bare Mo(110) slab, S atom (bonded to 4 Mo of the surface) of reacted COS (split into CO (on Mo) and S (on Mo)), adsorbate coverage of 0.89 per nm² by r2SCAN+rVV10 (remark: other products may be lower) => shortest S–Mo_surf bond distance 2.38 Å, S-Mo bond length to surface (max) 2.75 Å, height above the topmost non-hydrogen atom of the adsorbate-free surface 1.7 Å